DFT results

According to PBEsol ΔSCF on r2SCAN+rVV10 geometries, an O atom (bonded to C and Si, and to Hf of the surface) of intact adsorbed SiMe3(OMe) on fluorinated monoclinic HfO2(-111) with a surface F density of 18.3 × 10¹⁴ cm⁻² (surface coverage 0.76 nm⁻²) (remark: not checked against measurements; the surface is metastable, as it has a lower form; a bond of the surface opens) has a core-level O 1s binding-energy shift (relative to O bonded to C and Si in gaseous SiMe3(OMe)) of 2.44 eV.
At the DFT (PBEsol) level, Cu_Ta in rock-salt TaC (remark: not checked against measurements) shows a formation energy relative to the unstrained crystal at -1.5% hydrostatic volume strain of -27 meV, a formation energy relative to the unstrained crystal at +1.5% hydrostatic volume strain of 15 meV, a formation energy shift under -2% in-plane biaxial strain on (001) of -172 meV, a formation energy shift under +2% in-plane biaxial strain on (001) of -60 meV, a ΔE^f (σ ∥ [100], ε = -1%) of -30 meV and a ΔE^f (σ ∥ [100], ε = +1%) of -8 meV.
At the rev-vdW-DF2//r2SCAN+rVV10 level, AlEt3 adsorbed on bare AlN(10-10) (coverage 1.08 per nm², intact) (remark: not checked against measurements; partly dissociated, with a bond stretched by over 18%; counts from the monomer, though the vapour can be largely dimers; at best metastable, as a reacted form is lower in r2SCAN+rVV10) shows an adsorption energy (negative if bound) of -3.16 eV.
At the r2SCAN+rVV10 level, the etch step *AlCl + HF(g) → *AlCl-F + H (on 1 O) (HF splitting its H-F bond) on chlorinated α-Al2O3(0001), with 5.1 terminal Cl and 5.1 bridging OH per nm² (1.37 nm² cell) (remark: charges from the smooth valence density) shows a total Bader charge of the gas-derived atoms in the adsorbed product state of -0.14 e.
According to HSE06 ΔSCF on r2SCAN geometries, an In atom (with a share of the trapped electrons; neighbours O at 2.12, 2.19, 2.23 and 2.30 Å; nearest metal In at 2.84 Å; 4.78 Å from the defect) at an O vacancy holding one H (charge -1; as H on metal; the missing O was bonded to 4 In; nearest metals In at 2.0 Å, In at 2.2 Å, In at 2.3 Å, In at 2.6 Å and Zn at 3.5 Å) in indium zinc oxide (amorphous, 2 In per 1 Zn) (remark: not checked against measurements; a learned potential made the glass; it may ionize in a larger cell; metals trap two of the electrons, and in HSE06 such forms are almost never as stable as charge +1; without the cell's charged background, about 0.2 eV higher per unit of positive charge) has an In 3d core-level binding energy shift relative to the In average in the defect-free film of -0.38 eV.
According to hybrid DFT (HSE06), an O atom in an interstitial position near the boundary between orthorhombic HfO2(100) and amorphous SiO2 (site 0.5 Å deep on the a-SiO2 side of interface 1, coordination 1 Hf + 1 O for q = +1, 1 Hf + 1 Si for q = -2) (remark: one site in one model; a metastable level; this method missed its lab check; includes rebonding) has an unrelaxed -1 → -2 transition level above the valence band of orthorhombic HfO2 of 3.93 eV, a relaxation energy after the vertical transition from charge -1 to -2 of 2.39 eV and a configuration coordinate displacement ΔQ for the -1/-2 transition of 6.1 amu^½ Å.
At the DFT (r2SCAN) level, an O atom (bonded to 1 Ga and 3 Zn; to 1 Ga and 2 Zn without the defect; 3.00 Å from the defect) at interstitial H (charge -1; as H on metal; nearest metals Ga at 1.5 Å, Ga at 2.6 Å, Zn at 2.9 Å, Zn at 3.0 Å and Ga at 3.1 Å) in gallium zinc oxide (amorphous, 1 Ga per 2 Zn) (remark: not checked against measurements; a learned potential made the glass; usually not the lowest form at this charge; includes a lasting rearrangement of the glass; without the cell's charged background, about 0.2 eV higher per unit of positive charge; with the core hole its sign may differ) shows an initial-state O 1s binding energy relative to the average for oxygen in the defect-free film of -0.26 eV and an O 1s binding energy shift in the initial-state approximation, relative to the same atom without the defect of 0.23 eV.
According to r2SCAN + T-matrix and Boltzmann transport, F_i in rhombohedral ZnInGaO4 in #160 (ordered model, q = -1, n_def = 1×10²⁰ cm⁻³, without phonon-carrier scattering) (remark: this method missed its lab check on dopants that give free carriers; the defect's scattering is probably a little low; the real, disordered material conducts heat much less well) has a ⟨τph-def⁻¹⟩ at 1.5 THz (IFC perturbation only) of 2.4 ns⁻¹ and a ⟨τph-def⁻¹⟩ at 2 THz (IFC perturbation only) of 9.5 ns⁻¹.
At the rev-vdW-DF2 level, adsorbed N(CH3)2 on CoSi(100) (mixed Co/Si termination, 12.8 Si/nm² preadsorbed) (1.17 nm² of surface per periodic cell) shows a shortest N–Si bond length between adsorbate and surface of 1.93 Å, an internal C-H bond length of the adsorbate of 1.10 Å and a maximum C–N bond distance in the adsorbate of 1.49 Å.
At the HSE06 on r2SCAN geometries level, an O atom (bonded to 3 In and 1 Zn at 1.89 to 2.48 Å) in indium zinc oxide (amorphous, 1 In per 1 Zn) (undefected host, quenched structure no. 7) (remark: such values missed their lab check; a learned potential made the glass) shows an electric quadrupole coupling constant C_Q of the O-17 nucleus of 3.03 MHz.
According to rev-vdW-DF2//r2SCAN+rVV10, the reaction Sc(OCH3)* + F* + Si(CH3)3(OCH3)(g) → Sc(OCH3)2* + SiF(CH3)3(g) at a top Sc atom (originally bonded to 6 F) on ScF3(100) at its sixfold site (1.62 nm² cell) (remark: not checked against measurements) has a reaction energy of the ligand uptake step of -0.03 eV.
According to DFT (r2SCAN), Mg on Sc's site in cubic Sc2O3 in Ia-3 (on the Sc site with 6 O neighbours at a mean 2.12 Å, net spin 1 μB at charge 0 and 0 μB at charge -1, in a metastable form at charge -1) (remark: the same atoms are lower as another defect; from an extrapolated curve; such barriers missed their lab check, and real ones can be far lower) has a classical activation energy for hole capture at charge -1, from the CC diagram of 0.09 eV and a ΔEb for h⁺ capture (Marcus), initial charge state -1 of 0.11 eV.
At the RPBE on r2SCAN geometries level, one impact of a neutral 25 eV Ar atom on α-cristobalite SiO2(101) with 4.9 F per nm² (incident along the normal, on a line that passes 0.67 Å from F 0.9 Å above the top and 1.21 Å from Si 0.6 Å below the top, slab at 0 K) (remark: not checked against measurements; one trajectory, not a mean) shows a total-energy difference, final state (relaxed slab, departed species at rest) minus initial state (undisturbed slab, free projectile) of 3.18 eV.
According to r2SCAN ΔSCF on r2SCAN+rVV10 geometries, a surface O atom (bonded to Ir, and to Mo of the adsorbate; 0.9 Å above the adsorbate-free surface's top heavy atom) beside reacted MoCl5 (split into Cl4Mo (on Ir and O) and Cl (on Ir)) on Ir(111) slab with a p(2×2) array of O adatoms in threefold fcc positions (¼ monolayer) (surface coverage 0.98 nm⁻²) (remark: its lab check passed, but had no case like this; other products may be lower) has a binding energy of the O 1s photoemission line (zero at the Fermi level, calibrated using one measured line) of 530.25 eV.
At the rev-vdW-DF2 level, a parallel two-layer stack of CdCl2 on HfSe2 during interlayer slip from the AbC AbC state to the AbC BcA state (stacking sequence read from the bottom up, capital letters denote anions, lattice-matched by strain) (remark: not checked against measurements; sensitive to the choice of valence shells) shows an interlayer binding energy per unit area in AbC AbC stacking of 14.80 meV/Å^2, a sliding energy barrier from AbC AbC stacking of 17.91 meV per unit cell, an Eb per area for sliding from AbC AbC stacking order of 1.458 meV/Å^2, a sliding barrier out of AbC BcA stacking of 7.80 meV per unit cell and a peak shear stress τ_max, sliding from the AbC AbC stacking of 305 MPa.
According to BEEF-vdW on rescaled rev-vdW-DF2 geometries, C in-diffusion at the N-terminated ε-TaN(10-11) surface (1.2 C nm⁻², initial state: lowest-energy site ≤ 2.15 Å deep, final state: lowest-energy site 2.15–4.3 Å deep) (remark: not checked against measurements; a host atom moved far off its site; metastable, as a structure with a displaced host atom lies lower; the saddle leads to a state with a displaced host atom; not the effective barrier, as the route passes a lower minimum that would trap the atom) has a saddle-point energy relative to the initial site, ZPE not included of 2.86 eV.
At the DFT (r2SCAN) level, interstitial H in amorphous In-W oxide (In:W = 5:1) (charge -1, as a hydroxyl whose O is bonded to In at 2.22 Å, In at 2.28 Å, In at 2.29 Å, with the next O 1.92 Å from H) (remark: a learned potential made the glass; this method's wavenumbers just missed their lab check) shows a harmonic wavenumber of the O–H stretching mode of 3411 cm⁻¹, a d_O-H of 0.981 Å and a H Bader charge of 0.60 e.
At the DFT (r2SCAN) level, P_Ni at the (111) twin boundary of MnP-type NiSi (1 solute atom per 1.14 nm²) (remark: not checked against measurements; the cut leaves faces that lie above the crystal's plain ones) shows a Rice-Wang change in work of separation per solute atom, solute at its most stable site on either fracture surface (negative if embrittling) of -2.55 eV, a ΔW_sep (solute at its lowest-energy fracture-surface site) of -0.36 J/m² and an energy to transfer the solute from a substitutional site in bulk NiSi to its most stable site on either fracture surface of -4.02 eV.
At the hybrid DFT (HSE06) level, Pb_Ta in ferroelectric LiTaO3 (chemical potentials referenced to the elemental phases) (remark: a hybrid suits this metal reservoir poorly; not checked against measurements) shows a formation energy (EF = Eg/2) of 8.63 eV, an energetically most favorable charge state, Fermi level halfway between VBM and CBM of -1 e, a defect formation energy of the +3 charge state for EF at the valence band edge of 6.38 eV, a defect formation energy of the -1 charge state for EF at the valence band edge of 11.35 eV and a defect formation energy of the -3 charge state for EF at the valence band edge of 19.02 eV.
At the hybrid DFT (HSE06) level, Ca_B in cubic BAs in #216 (remark: not converged with the cell's size; not checked against measurements) shows a (+1/0) donor level above the valence band of 0.32 eV and a (+1/0) donor level below the conduction band of 1.51 eV.
At the DFT (PBEsol) level, polar orthorhombic (Pca21) HfO2 with Mg on 6.25% of the cation sites and Nb on 12.5% of the cation sites (stress-free, one quasi-random Hf26Nb4Mg2O64 cell, single domain, axis 1 the long one and 3 along the polarization as counted from fluorite) (remark: not checked against measurements) shows a piezoelectric strain coefficient d33 of -1.8 pm/V, a piezoelectric strain coefficient d31 of -4.7 pm/V, a piezoelectric strain coefficient d32 of -2.0 pm/V, a piezoelectric strain coefficient d15 of -3.3 pm/V, a piezoelectric strain coefficient d24 of 8.4 pm/V and an effective piezoelectric coefficient d33,f of a clamped film along c of -3.73 pm/V.
According to DD-PBE0 on r2SCAN geometries, Rh interstitial in hydrogenated amorphous silicon carbonitride (a-SiCN:H, 21 at.% H) (charge state 0, averaged over the lowest-energy site in each cell) (remark: not checked against measurements; the glass is a bond-switching model; the guest binds to a flaw of the glass in some cells; the glass settled further in some cells) has a solution energy relative to a free rhodium atom of -4.37 eV.
According to DFT (r2SCAN), migration of the Ar interstitial in orthorhombic TiSi2 in #70 (equilibrium configuration Ar replacing Si and displacing it, lattice parameters a < b < c, highest saddle point for 2D diffusion in the (010) plane, Ar adjacent to 4 Ti and 6 Si, host Si moved off lattice positions) has a lowest of the three local vibrational mode energies of Ar (host atoms fixed) of 26 meV, an Ar vibrational energy ħω (middle of three modes, frozen host lattice) of 27 meV and a vibrational quantum hν of Ar in a rigid host (stiffest of three modes) of 35 meV.
According to r2SCAN+rVV10, erbium-doped HfO2, monoclinic P21/c polymorph, 6.25% cation-site substitution, 1.56% of O sites vacant as compensation (in-plane cell vectors of the polar phase's (001) plane scaled by 0% biaxial strain, own orientation of lowest energy, one special quasi-random Hf30Er2O63 cell) (remark: not checked against measurements) has an energy referenced to the polar Pca21 film of -26.1 meV per formula unit.